Formula	Case	Theory	Remark	Result
gaseous NbF⁻	quartet, anion of: niobium monofluoride	ωB97X-D3(BJ)	a ground state's spin is unsure	Nb-F internuclear distance 1.932 angstrom
Ge–Ge scission by HF in aqueous media (germanium modeled as the Ge(OH)$_3$–GeH$_3$ cluster)	3 additional explicit water molecules, 1 M etchant, associative mechanism	r2SCAN-D4/SMD//B3LYP-D4	this method missed its lab check; ωB97M-V's barriers for Ge and SiGe are far above those from measured etch rates	Gibbs free energy barrier at 25 °C (largest rise from the reactants or any preceding minimum) 145.8 kJ mol⁻¹; base-10 logarithm of the per-bond Eyring rate in s⁻¹ at 25 °C and an etchant concentration of 1 mol L⁻¹ -12.7
gas-phase reaction WCl2(NMe2)4 → WCl(NMe2)4 + Cl	-	a collision-limit estimate on r2SCAN-D4//PBE0-D3(BJ)	not checked against measurements; the functionals disagree widely	log10 of the upper-bound first-order rate constant (s⁻¹) in the high-pressure limit at 200 °C -18.5; log10 of the upper-bound first-order rate constant (s⁻¹) in the high-pressure limit at 300 °C -12.3; log10 of the upper-bound first-order rate constant (s⁻¹) in the high-pressure limit at 400 °C -7.9
formation of 2 OH* from H$_2$O* and O* on the Rh(211) facet	-	optB88-vdW//rev-vdW-DF2	not checked against measurements	reaction energy for separately adsorbed reactants and products -0.62 eV
4H-silicon carbide	O interstitial defect complexed with a substitutional Cl impurity at the C site, 4H polytype, charge 0, spin 1/2, on the quasi-cubic site of C, about Cs symmetry, nucleus: Si with 3 C at 1.85 Å, 1 Cl at 2.21 Å and 2 Si at 2.59 Å, with the most spin	HSE	the isotropic part lacks core polarization	weakest principal silicon-29 hyperfine coupling -131 MHz; intermediate-magnitude principal value of the ²⁹Si hyperfine tensor -131 MHz; largest-magnitude principal value of the ²⁹Si hyperfine tensor -269 MHz
Σ77 (645)[11-2] symmetric tilt grain boundary in fcc Al	-	r²SCAN	-	nearest-neighbour Al–Al spacing (minimum) 2.63 angstrom
amorphous 5:1:3 indium-gallium-zinc oxide	O atom (bonded to 3 In and 1 Zn; 2.88 Å from the defect) at an O vacancy (charge +2; the missing O was bonded to 3 In and 1 Zn; nearest metals Zn at 2.1 Å, In at 2.5 Å, In at 2.8 Å, In at 2.9 Å and Zn at 3.2 Å)	r²SCAN	such values missed their lab check; a learned potential made the glass; includes a lasting rearrangement of the glass	¹⁷O QCC (C_Q) -3.15 MHz; η (EFG) 0.84
bilayer of a-Al$_2$O$_3$ on top of a-InGaZnO$_4$	Al atom (bonded to 4 O at 1.75 to 1.84 Å; 2.3 Å from the defect's centre; 0.7 Å into the amorphous Al2O3 from the interface) at an O vacancy (charge 0; 0.4 Å into the amorphous Al2O3 from the interface) in a stack	HSE06 ΔSCF	atoms' shifts narrowly missed their lab check; one small model of the interface; includes a wider rearrangement of the stack; the frozen core made Al's shifts 12% off in test molecules	Al 2p binding energy shift relative to the average inside the defect-free amorphous Al$_2$O$_3$ 0.06 eV